crystal; space group; system; theory; remark; result
ZnO; P63mc, no. 186; wurtzite-type, stretched along [10-10] with transverse and shear stresses relaxed to zero; RPBE; -; "true tensile stress (at 1% tensile strain) 1.18 GPa; true tensile stress (at 2.5% tensile strain) 2.97 GPa; true tensile stress (at 5% tensile strain) 6.09 GPa; true tensile stress (at 7.5% tensile strain) 9.18 GPa; true tensile stress (at 10% tensile strain) 12.2 GPa; true tensile stress (at 12.5% tensile strain) 15.0 GPa"
CoSi2; Fm-3m; fluorite-type structure, in tension along [100], other stresses relaxed; RPBE; past the first instability in r2SCAN; "true tensile stress (at 45% tensile strain) 33.6 GPa; true tensile stress (at 47.5% tensile strain) 34.1 GPa; true tensile stress (at 50% tensile strain) 34.6 GPa; true tensile stress (at 52.5% tensile strain) 34.8 GPa; true tensile stress (at 55% tensile strain) 34.9 GPa; true tensile stress (at 57.5% tensile strain) 34.9 GPa"
TiN; Fm-3m, no. 225; uniaxial tension along [111] superimposed on a constant hydrostatic tensile stress of 2 GPa, other stress components relaxed, stress and strain relative to the hydrostatic state; GGA-PBEsol; past the first instability in r2SCAN; "true tensile stress (at 30% tensile strain) 95.6 GPa; true tensile stress (at 32.5% tensile strain) 99.5 GPa; true tensile stress (at 35% tensile strain) 102.5 GPa; true tensile stress (at 37.5% tensile strain) 104.9 GPa; true tensile stress (at 40% tensile strain) 106.4 GPa; true tensile stress (at 42.5% tensile strain) 106.9 GPa"
SiO2; P3121, no. 152; α-quartz phase, strained along the (11-20) normal, zero transverse strain; RPBE; past the peak, where the crystal may have given way; true tensile stress (at 26.2% tensile strain) 30.7 GPa
CaF2; Fm-3m, no. 225; fluorite structure, uniaxial tension along [100], all other stress components relaxed; r²SCAN; past the first instability in r2SCAN; "true tensile stress (at 27.5% tensile strain) 32.6 GPa; true tensile stress (at 30% tensile strain) 34.5 GPa; true tensile stress (at 32.5% tensile strain) 36.1 GPa; true tensile stress (at 35% tensile strain) 37.4 GPa; true tensile stress (at 37.5% tensile strain) 38.6 GPa; true tensile stress (at 40% tensile strain) 39.6 GPa"
MgO; Fm-3m, no. 225; tensile loading in the [110] direction, uniaxial stress state; RPBE; past the first instability in r2SCAN; true tensile stress (at 32.5% tensile strain) 26.0 GPa
Cu; Fm-3m, no. 225; tensile loading in the [111] direction, uniaxial stress state; RPBE; past the first instability in r2SCAN; true tensile stress (at 27.5% tensile strain) 18.0 GPa
NiAl; Pm-3m, no. 221; tensile loading in the [100] direction, uniaxial stress state; r²SCAN; -; "true tensile stress (at 30% tensile strain) 19.9 GPa; true tensile stress (at 32.5% tensile strain) 23.3 GPa; true tensile stress (at 35% tensile strain) 26.8 GPa; true tensile stress (at 37.5% tensile strain) 30.0 GPa"
GaN; P63mc, no. 186; wurtzite-type, stretched along [2-1-13] with transverse and shear stresses relaxed to zero; RPBE; -; "true tensile stress (at 1% tensile strain) 2.45 GPa; true tensile stress (at 2.5% tensile strain) 6.02 GPa; true tensile stress (at 5% tensile strain) 11.7 GPa; true tensile stress (at 7.5% tensile strain) 16.8 GPa; true tensile stress (at 10% tensile strain) 21.2 GPa; true tensile stress (at 12.5% tensile strain) 25.0 GPa"
W; Im-3m, no. 229; tensile loading in the [221] direction, uniaxial stress state; r²SCAN; -; "true tensile stress (at 15% tensile strain) 35.0 GPa; true tensile stress (at 17.5% tensile strain) 38.0 GPa; true tensile stress (at 20% tensile strain) 40.7 GPa; true tensile stress (at 22.5% tensile strain) 42.5 GPa; true tensile stress (at 25% tensile strain) 43.9 GPa; true tensile stress (at 27.5% tensile strain) 44.2 GPa"
Ta; Im-3m, no. 229; uniaxial tension along [111] superimposed on a constant hydrostatic tensile stress of 2 GPa, other stress components relaxed, stress and strain relative to the hydrostatic state; RPBE; past the first instability in r2SCAN; "true tensile stress (at 20% tensile strain) 19.2 GPa; true tensile stress (at 22.5% tensile strain) 20.9 GPa; true tensile stress (at 25% tensile strain) 22.4 GPa; true tensile stress (at 27.5% tensile strain) 23.7 GPa; true tensile stress (at 30% tensile strain) 24.8 GPa; true tensile stress (at 32.5% tensile strain) 25.4 GPa"
TaC; Fm-3m, no. 225; tensile loading in the [100] direction, uniaxial stress state; r²SCAN; -; "true tensile stress (at 1% tensile strain) 7.16 GPa; true tensile stress (at 2.5% tensile strain) 15.9 GPa; true tensile stress (at 5% tensile strain) 26.8 GPa"
RuAl; Pm-3m, no. 221; uniaxial tension along [100] superimposed on a constant hydrostatic pressure of 4 GPa, other stress components relaxed, stress and strain relative to the hydrostatic state; GGA-PBEsol; -; "true tensile stress (at 1% tensile strain) 2.37 GPa; true tensile stress (at 2.5% tensile strain) 5.73 GPa; true tensile stress (at 5% tensile strain) 10.8 GPa; true tensile stress (at 7.5% tensile strain) 15.3 GPa; true tensile stress (at 10% tensile strain) 19.1 GPa; true tensile stress (at 12.5% tensile strain) 22.4 GPa"
Si; Fd-3m; ordered alloy with In on 1 of 16 Si sites, neutral Si15In cell of symmetry F-43m, in tension along [111], other stresses relaxed; r²SCAN; -; "true tensile stress (at 1% tensile strain) 1.21 GPa; true tensile stress (at 2.5% tensile strain) 3.13 GPa; true tensile stress (at 5% tensile strain) 6.70 GPa; true tensile stress (at 7.5% tensile strain) 10.2 GPa; true tensile stress (at 10% tensile strain) 13.4 GPa; true tensile stress (at 12.5% tensile strain) 16.0 GPa"
Rh; Fm-3m; under a constant hydrostatic tension of 2 GPa, in tension along [100], other stresses relaxed, stress and strain counted from the hydrostatic state; GGA-PBEsol; past the first instability in r2SCAN; "true tensile stress (at 27.5% tensile strain) 38.4 GPa; true tensile stress (at 30% tensile strain) 38.7 GPa; true tensile stress (at 32.5% tensile strain) 38.6 GPa; true tensile stress (at 35% tensile strain) 38.2 GPa; true tensile stress (at 37.5% tensile strain) 37.5 GPa"
InP; F-43m, no. 216; tensile loading in the [111] direction, uniaxial stress state; GGA-PBEsol; -; "true tensile stress (at 15% tensile strain) 12.3 GPa; true tensile stress (at 17.5% tensile strain) 12.5 GPa; true tensile stress (at 18.8% tensile strain) 12.3 GPa; true tensile stress (at 20% tensile strain) 11.9 GPa"
Ru2Al3; I4/mmm, no. 139; Os2Al3-type crystal, [001] tensile test, cell otherwise free to relax; r²SCAN; -; "true tensile stress (at 1% tensile strain) 2.36 GPa; true tensile stress (at 2.5% tensile strain) 5.47 GPa; true tensile stress (at 5% tensile strain) 9.51 GPa; true tensile stress (at 7.5% tensile strain) 12.5 GPa; true tensile stress (at 10% tensile strain) 14.8 GPa; true tensile stress (at 12.5% tensile strain) 16.5 GPa"
GaAs; F-43m, no. 216; uniaxial tension along [111] superimposed on a constant hydrostatic tensile stress of 2 GPa, other stress components relaxed, stress and strain relative to the hydrostatic state; GGA-PBEsol; -; "true tensile stress (at 1% tensile strain) 1.18 GPa; true tensile stress (at 2.5% tensile strain) 2.89 GPa; true tensile stress (at 5% tensile strain) 5.48 GPa; true tensile stress (at 7.5% tensile strain) 7.63 GPa; true tensile stress (at 10% tensile strain) 9.26 GPa; true tensile stress (at 12.5% tensile strain) 10.3 GPa"
Ru; P63/mmc; under a constant hydrostatic pressure of 8 GPa, in tension along [0001], other stresses relaxed, stress and strain counted from the hydrostatic state; r²SCAN; past the first instability in r2SCAN; "true tensile stress (at 10% tensile strain) 48.3 GPa; true tensile stress (at 12.5% tensile strain) 54.8 GPa; true tensile stress (at 15% tensile strain) 58.2 GPa; true tensile stress (at 17.5% tensile strain) 59.0 GPa; true tensile stress (at 20% tensile strain) 58.7 GPa; true tensile stress (at 22.5% tensile strain) 57.9 GPa"
C; P63/mmc, no. 194; graphitic lattice, stretched along [10-10], otherwise stress-free; optB88-vdW; -; "true tensile stress (at 1% tensile strain) 9.91 GPa; true tensile stress (at 2.5% tensile strain) 23.9 GPa; true tensile stress (at 5% tensile strain) 44.8 GPa; true tensile stress (at 7.5% tensile strain) 62.5 GPa; true tensile stress (at 10% tensile strain) 77.1 GPa; true tensile stress (at 12.5% tensile strain) 88.7 GPa"
LiNbO3; R3c, no. 161; LiNbO3-type crystal, [2-1-10] tensile test, cell otherwise free to relax; RPBE; -; "true tensile stress (at 5.9% tensile strain) 4.94 GPa; true tensile stress (at 6.2% tensile strain) 4.96 GPa; true tensile stress (at 6.9% tensile strain) 4.77 GPa; true tensile stress (at 7.5% tensile strain) 4.57 GPa"
Al2O3; R-3c, no. 167; corundum prototype, [10-10] tensile test, uniaxial stress state; r²SCAN; -; "true tensile stress (at 1% tensile strain) 4.19 GPa; true tensile stress (at 2.5% tensile strain) 10.1 GPa; true tensile stress (at 5% tensile strain) 18.7 GPa; true tensile stress (at 7.5% tensile strain) 25.5 GPa; true tensile stress (at 8.8% tensile strain) 27.7 GPa; true tensile stress (at 10% tensile strain) 29.6 GPa"
Ga2O3; C2/m; β-gallia-type structure, axes b < c < a, β = 104°, in uniaxial strain normal to (001), lateral lattice held; r²SCAN; -; "true tensile stress (at 1.2% tensile strain) 4.21 GPa; true tensile stress (at 3% tensile strain) 9.99 GPa; true tensile stress (at 6% tensile strain) 18.9 GPa; true tensile stress (at 7.5% tensile strain) 22.8 GPa; true tensile stress (at 9% tensile strain) 26.4 GPa"
NiSi; Pnma, no. 62; MnP structure with b < a < c, under uniaxial tensile stress in the [101] direction; GGA-PBEsol; "not well converged with the k-mesh, so an early peak may not be real; past the peak, where the crystal may have given way"; true tensile stress (at 4.1% tensile strain) 4.73 GPa
HfN; Fm-3m, no. 225; tensile loading in the [100] direction, uniaxial stress state; GGA-PBEsol; past the first instability in r2SCAN; "true tensile stress (at 8.8% tensile strain) 31.0 GPa; true tensile stress (at 10% tensile strain) 31.6 GPa; true tensile stress (at 11.2% tensile strain) 31.6 GPa; true tensile stress (at 12.5% tensile strain) 31.5 GPa; true tensile stress (at 15% tensile strain) 30.6 GPa"
Al; Fm-3m, no. 225; tensile loading in the [110] direction, uniaxial stress state; r²SCAN; -; "true tensile stress (at 15% tensile strain) 6.23 GPa; true tensile stress (at 17.5% tensile strain) 5.88 GPa"
Ge; Fd-3m, no. 227; tensile loading in the [111] direction, uniaxial stress state; RPBE; -; "true tensile stress (at 15% tensile strain) 10.7 GPa; true tensile stress (at 17.5% tensile strain) 10.9 GPa; true tensile stress (at 18.8% tensile strain) 10.8 GPa; true tensile stress (at 20% tensile strain) 10.3 GPa"
AlN; P63mc, no. 186; ordered alloy with yttrium at a site fraction x = 1/2 on the aluminum sublattice, wurtzite, charge-neutral AlYN2 supercell, space group P3m1, Y occupying entire (0001) planes, uniaxial tension along [0001], other stress components relaxed; r²SCAN; -; "true tensile stress (at 15% tensile strain) 25.1 GPa; true tensile stress (at 17.5% tensile strain) 26.3 GPa; true tensile stress (at 20% tensile strain) 26.0 GPa; true tensile stress (at 22.5% tensile strain) 23.9 GPa"
Nb; Im-3m, no. 229; tensile loading in the [110] direction, uniaxial stress state; r²SCAN; "the structure may change to another form before the highest stress; past the first instability in r2SCAN"; "true tensile stress (at 30% tensile strain) 27.5 GPa; true tensile stress (at 32.5% tensile strain) 28.2 GPa; true tensile stress (at 35% tensile strain) 28.4 GPa; true tensile stress (at 37.5% tensile strain) 28.4 GPa; true tensile stress (at 40% tensile strain) 28.4 GPa; true tensile stress (at 42.5% tensile strain) 28.2 GPa"
HfO2; P21/c, no. 14; baddeleyite lattice, a < b < c, β = 100°, stretched along [010], other σij = 0; r²SCAN; -; "true tensile stress (at 1% tensile strain) 2.90 GPa; true tensile stress (at 2.5% tensile strain) 7.41 GPa; true tensile stress (at 5% tensile strain) 15.0 GPa; true tensile stress (at 7.5% tensile strain) 22.2 GPa; true tensile stress (at 8.8% tensile strain) 25.1 GPa; true tensile stress (at 10% tensile strain) 27.6 GPa"
TaN; P-6m2, no. 187; WC prototype, tensile loading in the [0001] direction at fixed hydrostatic pressure P = 8 GPa, other stresses relaxed, stress and strain referenced to equilibrium at P; r²SCAN; past the first instability in r2SCAN; "true tensile stress (at 32.5% tensile strain) 131.7 GPa; true tensile stress (at 35% tensile strain) 130.3 GPa; true tensile stress (at 37.5% tensile strain) 127.1 GPa"
CdTe; F-43m, no. 216; tensile loading in the [111] direction, uniaxial stress state; r²SCAN; -; "true tensile stress (at 15% tensile strain) 6.54 GPa; true tensile stress (at 15.7% tensile strain) 6.56 GPa; true tensile stress (at 16.2% tensile strain) 6.55 GPa; true tensile stress (at 16.9% tensile strain) 6.44 GPa; true tensile stress (at 17.5% tensile strain) 6.28 GPa"